DFT results

When a SrFeB(100) slab (#129) (7.4 Å film) is calculated with r2SCAN (remark: doubtful), the workfunction is 2.95 eV.